Computed values

crystal; symmetry; case; theory; volume change (at 12% compressive strain) [%]
InAs; F4̄3m, No. 216; compressed along the [110] axis, cell otherwise free to relax; r²SCAN; -6.3